Calculated properties

crystal & space group & functional & remark & result \\
\hline
orthorhombic SrAu$_2$SiSe$_4$ & I222, #23 & DFT (PBEsol) & - & calculated VBM–CBM gap 0.49 eV \\
triclinic ordered K$_{0.5}$Rb$_{0.5}$SeO$_4$F & P1, #1 & r2SCAN meta-GGA & doubtful: it includes the strain energy of another functional's geometry & energy of mixing ΔE$_{mix}$ (reference states: RbSeO$_4$F and KSeO$_4$F, both in space group P$\bar{1}$) 1.608 meV/atom \\